Relaxed structures from a DFT study of an ordered monolayer of the amine C8H19N (R-NH2 → RNH2*, R = octyl) on bare Al(111)

They can include metastable forms, forms that only their symmetry keeps from distorting, and reference structures, such as a clean host or a free molecule. Many lattices were held, and may come from another functional. Learned potentials proposed many of the starting structures, and made any amorphous part.

A slab (12 Al, 8 C, 19 H and 1 N atoms), relaxed in rev-vdW-DF2 with the first 6 atoms held:
40
Lattice="-4.2304 -2.4424 0 0 -4.8848 0 0 0 36" pbc="T T F"
Al -2.82 -3.257 1
Al 0 -3.257 1
Al -1.41 -0.814 1
Al -1.41 -4.071 3.303
Al -2.82 -1.628 3.303
Al 0 -1.628 3.303
Al -2.791 -4.894 5.785
Al -1.41 -2.412 5.779
Al -0.016 -0.012 5.759
Al -2.827 -3.264 8.112
Al -0.017 -3.252 8.074
Al -1.392 -0.817 8.351
N -1.635 -5.705 10.489
H -2.573 -5.269 10.538
H -1.743 -1.815 10.743
H -0.454 -4.039 10.876
C -0.686 -5.001 11.374
H -3.974 -3.138 11.376
H -2.174 -4.23 12.732
C -1.194 -4.744 12.79
H -0.021 -2.948 13.004
H -1.376 -0.814 13.32
C -0.218 -3.874 13.581
H -3.471 -6.834 13.657
H -1.691 -3 14.903
C -0.703 -3.496 14.979
H -3.793 -4.11 15.099
H -0.871 -4.413 15.577
C -3.96 -5.018 15.711
H -2.973 -5.516 15.781
H -1.172 -1.665 17.048
C -0.185 -2.164 17.111
H -3.272 -2.777 17.191
H -0.342 -3.067 17.731
C -3.424 -3.68 17.812
H -2.439 -4.18 17.861
H -0.604 -5.193 19.196
C -3.863 -3.274 19.217
H -3.131 -2.602 19.693
H -3.979 -4.157 19.867

A slab (12 Al, 8 C, 19 H and 1 N atoms), relaxed in rev-vdW-DF2 with the first 6 atoms held:
40
Lattice="-4.2304 -2.4424 0 0 -4.8848 0 0 0 36" pbc="T T F"
Al -2.82 -3.257 1
Al 0 -3.257 1
Al -1.41 -0.814 1
Al -1.41 -4.071 3.303
Al -2.82 -1.628 3.303
Al 0 -1.628 3.303
Al -2.82 -4.861 5.789
Al -4.21 -2.462 5.794
Al -1.433 -2.46 5.797
Al -0.007 -3.273 8.118
Al -1.4 -0.828 8.13
Al -2.81 -3.232 8.399
N -2.866 -3.512 10.535
H -3.731 -4.076 10.606
H -2.069 -4.152 10.685
H -3.642 -6.567 11.158
H -1.904 -1.89 11.436
C -2.881 -2.405 11.511
C -3.179 -2.837 12.945
H -1.981 -4.649 12.964
H -4.162 -3.347 12.965
C -2.131 -3.745 13.587
H -1.154 -3.222 13.605
H -3.297 -1.928 13.566
H -3.502 -4.679 14.971
C -2.521 -4.168 15.005
H -1.348 -1.098 15.071
H -2.677 -3.264 15.625
C -1.506 -5.078 15.689
H -0.524 -4.566 15.729
H -2.891 -6.015 17.069
C -1.912 -5.497 17.103
H -0.734 -2.42 17.161
H -2.07 -4.595 17.725
H -4.14 -3.441 17.801
C -0.886 -1.516 17.781
H -2.238 -2.466 19.209
C -1.277 -1.924 19.2
H -0.518 -2.579 19.656
H -1.391 -1.04 19.85

A slab (12 Al, 8 C, 19 H and 1 N atoms), relaxed in rev-vdW-DF2 with the first 6 atoms held:
40
Lattice="-4.2304 -2.4424 0 0 -4.8848 0 0 0 36" pbc="T T F"
Al -2.82 -3.257 1
Al 0 -3.257 1
Al -1.41 -0.814 1
Al -1.41 -4.071 3.303
Al -2.82 -1.628 3.303
Al 0 -1.628 3.303
Al -2.821 -4.86 5.79
Al -4.203 -2.461 5.789
Al -1.428 -2.458 5.789
Al -0.008 -3.284 8.12
Al -1.419 -0.829 8.107
Al -2.774 -3.252 8.393
H -3.634 -4.351 10.432
N -3.154 -3.435 10.511
H -3.899 -2.735 10.658
H -1.232 -3.83 11.244
H -1.495 -1.407 11.53
C -2.195 -3.445 11.637
C -1.982 -2.075 12.263
H -2.544 -4.145 12.417
H -2.966 -6.503 12.489
H -0.208 -2.706 13.331
C -1.169 -2.2 13.553
H -0.276 -0.226 13.624
H -1.706 -2.874 14.247
C -0.884 -0.885 14.272
H -1.837 -5.233 14.442
H -3.47 -4.1 15.449
C -0.179 -1.094 15.612
H -3.441 -6.488 15.74
H -0.808 -1.742 16.252
C -4.096 -7.129 16.361
H -0.802 -4.111 16.501
H -2.504 -3.049 17.58
C -3.442 -2.481 17.723
H -2.49 -5.412 17.901
H -4.097 -3.13 18.332
C -3.149 -6.076 18.483
H -4.079 -5.521 18.688
H -2.659 -6.275 19.449

A slab (28 Al, 16 C, 38 H and 2 N atoms), relaxed in rev-vdW-DF2 with the first 14 atoms held:
84
Lattice="-9.8709 -2.4424 0 0 -4.8848 0 0 0 36" pbc="T T F"
Al -7.051 -5.699 1
Al -4.23 -5.699 1
Al -8.461 -3.257 1
Al -5.641 -3.257 1
Al -2.82 -3.257 1
Al 0 -3.257 1
Al -1.41 -0.814 1
Al -8.461 -6.513 3.303
Al -7.051 -4.071 3.303
Al -4.23 -4.071 3.303
Al -1.41 -4.071 3.303
Al -5.641 -1.628 3.303
Al -2.82 -1.628 3.303
Al 0 -1.628 3.303
Al -8.477 -4.872 5.64
Al -5.647 -4.905 5.64
Al -7.076 -2.462 5.634
Al -4.22 -2.457 5.634
Al -2.817 -4.864 5.657
Al -9.855 -2.464 5.659
Al -1.434 -2.461 5.65
Al -7.077 -5.725 7.96
Al -4.25 -5.72 7.967
Al -5.661 -3.296 7.981
Al -0.027 -3.267 7.993
Al -1.409 -0.833 7.988
Al -2.86 -3.227 8.221
Al -8.437 -3.325 8.254
N -2.942 -3.526 10.338
H -2.221 -4.26 10.438
N -8.453 -2.969 10.379
H -9.265 -2.327 10.387
H -3.861 -3.984 10.454
H -7.618 -2.381 10.526
H -9.134 -4.851 11.008
H -1.793 -1.965 11.116
H -6.65 -4.939 11.175
H -3.551 -1.707 11.154
C -2.759 -2.456 11.339
C -8.581 -3.996 11.443
C -7.231 -4.453 11.985
H -9.189 -3.595 12.277
H -6.644 -3.566 12.3
H -1.663 -4.785 12.469
C -2.805 -2.96 12.781
H -7.966 -6.297 12.852
H -3.778 -3.463 12.954
H -0.696 -3.399 12.99
H -5.461 -1.462 13.128
C -7.412 -5.394 13.177
C -1.666 -3.911 13.15
H -2.786 -2.087 13.46
C -6.11 -5.822 13.857
H -8.058 -4.902 13.93
H -5.549 -4.919 14.173
H -0.633 -1.358 14.291
C -1.744 -4.411 14.593
H -2.717 -4.918 14.753
H -6.894 -2.746 14.752
H -9.508 -2.422 14.773
C -0.608 -0.478 14.964
C -6.361 -1.83 15.076
H -4.418 -2.785 15.176
H -1.739 -3.544 15.282
H -7.054 -6.192 15.765
C -5.1 -2.226 15.844
H -9.428 -5.236 16.1
H -4.551 -1.312 16.145
C -0.649 -0.956 16.416
H -8.413 -3.855 16.529
H -1.618 -1.456 16.614
C -9.374 -4.35 16.762
H -5.944 -3.98 16.787
H -0.614 -4.965 17.093
C -5.388 -3.071 17.087
H -3.452 -4.073 17.209
C -4.122 -3.472 17.846
H -6.064 -2.509 17.759
C -9.38 -4.796 18.223
H -3.559 -2.581 18.173
H -8.559 -5.5 18.437
H -0.457 -2.855 18.482
H -4.357 -4.066 18.742
H -9.266 -3.934 18.9

A slab (28 Al, 16 C, 38 H and 2 N atoms), relaxed in rev-vdW-DF2 with the first 14 atoms held:
84
Lattice="-5.6405 -4.8848 0 1.4101 -7.3272 0 0 0 36" pbc="T T F"
Al -4.23 -10.584 1
Al -2.82 -8.141 1
Al 0 -8.141 1
Al -4.23 -5.699 1
Al -1.41 -5.699 1
Al -2.82 -3.257 1
Al 0 -3.257 1
Al -4.23 -8.956 3.303
Al -1.41 -8.956 3.303
Al -2.82 -6.513 3.303
Al 0 -6.513 3.303
Al -4.23 -4.071 3.303
Al -1.41 -4.071 3.303
Al 0 -1.628 3.303
Al -2.823 -9.776 5.648
Al -2.816 -4.908 5.622
Al -1.378 -2.453 5.635
Al -4.242 -7.358 5.669
Al -1.408 -7.347 5.668
Al 0.008 -4.879 5.673
Al -0.002 -0.01 5.667
Al -2.787 -3.286 7.903
Al -4.197 -10.618 8.044
Al 0.012 -8.171 8.049
Al -4.223 -5.736 7.99
Al -1.392 -5.73 8.003
Al -2.805 -8.171 8.071
Al 0.01 -3.265 8.399
H -3.275 -4.57 10.454
N -0.105 -3.457 10.465
H 0.379 -4.353 10.627
H -1.125 -3.613 10.693
H -4.171 -7.079 11.053
H -3.555 -3.085 11.082
N -2.944 -3.906 11.171
H -0.157 -1.497 11.189
C 0.434 -2.413 11.371
H -2.325 -6.491 11.966
H -1.035 -5.341 12.293
C -3.007 -4.5 12.51
C -2.031 -5.665 12.642
H -4.552 -9.745 12.724
H -4.029 -4.834 12.79
H -3.269 -8.549 12.941
C 0.394 -2.793 12.853
H -0.644 -3.048 13.14
H -2.731 -3.717 13.239
C -4.297 -8.81 13.261
H -4.992 -6.774 13.439
H -1.14 -8.147 13.724
H 0.101 -6.906 13.909
C -1.921 -6.151 14.083
C -0.876 -7.242 14.307
H -2.906 -6.508 14.438
H -3.567 -11.111 14.705
H -1.674 -5.287 14.731
H -2.309 -9.884 14.849
C -4.309 -9.08 14.77
H 0.309 -4.478 15.083
C -3.318 -10.158 15.209
H -4.086 -8.138 15.306
H -1.396 -2.285 15.578
H -0.134 -1.055 15.692
C -0.739 -7.591 15.787
C -1.121 -1.348 16.101
H -1.726 -7.902 16.178
H -0.477 -6.671 16.346
H -3.921 -5.099 16.602
C -3.249 -10.396 16.719
H -2.656 -3.876 16.681
H -4.248 -10.678 17.103
C -3.643 -4.15 17.097
H -2.988 -9.452 17.233
H -0.279 -3.671 17.485
H -4.624 -7.344 17.598
C -0.997 -1.614 17.602
C 0.004 -2.713 17.953
H -1.992 -1.877 18.001
H -0.711 -0.674 18.108
C -3.519 -4.376 18.603
H -2.775 -5.154 18.835
H -4.48 -4.691 19.041
H 0.062 -2.876 19.041
H -3.21 -3.453 19.121

A slab (28 Al, 16 C, 38 H and 2 N atoms), relaxed in rev-vdW-DF2 with the first 14 atoms held:
84
Lattice="-5.6405 -4.8848 0 1.4101 -7.3272 0 0 0 36" pbc="T T F"
Al -4.23 -10.584 1
Al -2.82 -8.141 1
Al 0 -8.141 1
Al -4.23 -5.699 1
Al -1.41 -5.699 1
Al -2.82 -3.257 1
Al 0 -3.257 1
Al -4.23 -8.956 3.303
Al -1.41 -8.956 3.303
Al -2.82 -6.513 3.303
Al 0 -6.513 3.303
Al -4.23 -4.071 3.303
Al -1.41 -4.071 3.303
Al 0 -1.628 3.303
Al -4.22 -7.356 5.647
Al -1.437 -7.367 5.648
Al 1.398 -7.319 5.649
Al -2.818 -4.885 5.639
Al 0.02 -4.902 5.642
Al -2.835 -9.779 5.702
Al -1.42 -2.458 5.667
Al -4.204 -5.728 7.931
Al -1.387 -5.73 7.925
Al 0.009 -8.204 7.998
Al 0.038 -3.298 7.997
Al -2.794 -3.279 8.087
Al -4.209 -10.631 8.253
Al -2.812 -8.144 8.344
N -4.292 -10.942 10.397
N -2.543 -7.918 10.53
H -1.522 -7.749 10.546
H 1.076 -7.055 10.462
H -3.318 -10.88 10.734
H -2.972 -5.895 10.808
H -0.597 -5.455 10.844
H 0.572 -4.158 10.809
H -2.672 -8.833 10.983
H -4.35 -6.973 11.023
C 0.427 -5.195 11.166
C -3.275 -6.858 11.261
C 0.561 -5.257 12.68
C -3.06 -6.84 12.773
H -0.096 -3.214 12.907
H -4.023 -9.971 12.972
H -1.987 -6.687 12.999
H -3.625 -4.764 13.006
H 0.308 -6.27 13.051
H -1.387 -4.397 13.074
H -3.327 -7.824 13.203
H -4.965 -5.9 13.181
C -0.33 -4.205 13.341
C -3.898 -5.747 13.441
C -0.184 -4.14 14.857
C -3.752 -5.683 14.962
H -0.771 -2.069 15.047
H -2.931 -10.935 15.131
H -4.759 -8.862 15.115
H -2.689 -5.524 15.225
H 1.381 -7.194 15.326
H -0.447 -5.121 15.299
H -2.098 -3.212 15.253
H -4.027 -6.661 15.401
C -1.033 -3.045 15.5
C -4.607 -4.582 15.59
C -0.867 -2.962 17.016
C -4.477 -4.468 17.109
H -3.671 -9.725 17.204
H -0.03 -8.216 17.214
H 0.202 -2.802 17.261
H -1.36 -9.352 17.429
H 0.647 -5.984 17.422
H -3.419 -4.29 17.377
H -1.131 -3.939 17.469
H -4.747 -5.433 17.577
C -3.937 -10.682 17.693
C -1.703 -1.862 17.667
C -3.817 -10.533 19.208
C -1.513 -1.798 19.181
H -0.457 -1.611 19.439
H -2.781 -10.307 19.505
H -4.457 -9.719 19.583
H -0.706 -8.327 19.639
H -4.116 -11.458 19.724
H -1.799 -2.751 19.656

A slab (16 Al, 8 C, 19 H and 1 N atoms), relaxed in rev-vdW-DF2 with the first 8 atoms held:
44
Lattice="-5.6405 0 0 0 -4.8848 0 0 0 36" pbc="T T F"
Al -2.82 -3.257 1
Al 0 -3.257 1
Al -4.23 -0.814 1
Al -1.41 -0.814 1
Al -4.23 -4.071 3.303
Al -1.41 -4.071 3.303
Al -2.82 -1.628 3.303
Al 0 -1.628 3.303
Al -4.238 -2.439 5.677
Al -1.411 -2.41 5.681
Al -2.811 -0.003 5.68
Al -0.022 -0.001 5.692
Al -2.815 -3.246 7.968
Al -0.017 -3.235 7.993
Al -4.246 -0.806 8.008
Al -1.445 -0.835 8.252
N -1.34 -0.544 10.374
H -0.441 -0.032 10.399
H -2.078 -4.733 10.562
H -3.254 -2.522 10.878
H -0.773 -2.464 10.987
C -1.355 -1.618 11.398
C -2.771 -2.054 11.759
H -3.381 -1.16 11.998
H -0.833 -1.273 12.311
H -4.641 -4.02 12.531
H -2.139 -3.886 12.74
C -2.774 -3.004 12.957
C -4.168 -3.473 13.373
H -4.811 -2.59 13.559
H -2.291 -2.502 13.819
H -0.377 -0.499 14.272
H -3.504 -0.356 14.436
C -4.144 -4.355 14.622
C -5.526 -4.814 15.086
H -0.528 -3.929 15.262
H -3.652 -3.799 15.445
H -1.733 -1.838 16.008
H -4.841 -1.669 16.171
C -5.489 -0.79 16.349
C -1.235 -1.251 16.799
H -1.886 -0.39 17.026
H -5.007 -0.216 17.163
H -1.183 -1.881 17.7

A slab (16 Al, 8 C, 19 H and 1 N atoms), relaxed in rev-vdW-DF2 with the first 8 atoms held:
44
Lattice="2.8203 4.8848 0 -2.8203 4.8848 0 0 0 36" pbc="T T F"
Al 0 1.628 1
Al -1.41 4.071 1
Al 1.41 4.071 1
Al 0 6.513 1
Al 0 3.257 3.303
Al -1.41 5.699 3.303
Al 1.41 5.699 3.303
Al 0 8.141 3.303
Al -1.403 2.448 5.69
Al 1.414 2.449 5.71
Al -2.806 4.883 5.705
Al -0.006 4.878 5.689
Al -0.01 6.509 8.038
Al 0.008 1.634 8.072
Al 1.407 4.071 8.07
Al -1.434 4.029 8.383
N -1.285 4.306 10.502
H -1.368 5.336 10.513
H -0.3 4.09 10.719
H 1.067 6.521 11.043
H -0.383 8.543 11.045
C 0.623 8.585 11.505
C 1.066 7.19 11.927
H -0.706 2.343 12.288
H -2.261 4.353 12.396
H -0.876 6.564 12.655
H 0.598 4.528 12.772
C 0.165 6.639 13.034
C 0.607 5.283 13.583
H 1.662 5.352 13.914
H 0.126 7.368 13.867
H -1.317 4.762 14.43
H 0.115 2.681 14.469
C -0.256 4.797 14.749
C 0.151 3.425 15.288
H 1.209 3.459 15.619
H -0.214 5.54 15.568
H 1.039 7.816 16.121
H -0.391 0.806 16.163
C -0.724 2.945 16.448
C -0.326 1.562 16.963
H 0.714 1.561 17.332
H -0.67 3.68 17.272
H 1.846 6.117 17.79

A slab (16 Al, 8 C, 19 H and 1 N atoms), relaxed in rev-vdW-DF2 with the first 8 atoms held:
44
Lattice="-5.6405 0 0 0 -4.8848 0 0 0 36" pbc="T T F"
Al -2.82 -3.257 1
Al 0 -3.257 1
Al -4.23 -0.814 1
Al -1.41 -0.814 1
Al -4.23 -4.071 3.303
Al -1.41 -4.071 3.303
Al -2.82 -1.628 3.303
Al 0 -1.628 3.303
Al -4.234 -2.445 5.676
Al -1.407 -2.416 5.68
Al -2.809 -0.009 5.678
Al -0.019 -0.006 5.694
Al -2.807 -3.255 7.966
Al -0.004 -3.242 7.994
Al -4.233 -0.813 8.009
Al -1.432 -0.845 8.252
N -1.321 -0.544 10.378
H -0.436 -0.009 10.389
H -2.074 -4.749 10.566
H -3.178 -2.551 10.901
H -0.689 -2.437 11.017
C -1.299 -1.604 11.416
C -2.699 -2.08 11.783
H -3.329 -1.203 12.035
H -0.789 -1.228 12.324
H -4.528 -4.088 12.561
H -2.03 -3.911 12.739
C -2.674 -3.04 12.972
C -4.058 -3.532 13.399
H -4.714 -2.66 13.588
H -2.191 -2.539 13.834
H -0.21 -0.611 14.311
H -3.347 -0.395 14.463
C -4.008 -4.411 14.649
C -5.376 -0.019 15.119
H -0.402 -4.037 15.287
H -3.528 -3.841 15.47
H -1.524 -1.973 16.054
H -4.638 -1.724 16.225
C -5.314 -0.865 16.392
C -1.045 -1.368 16.843
H -1.721 -0.526 17.065
H -4.855 -0.266 17.2
H -0.975 -1.99 17.748
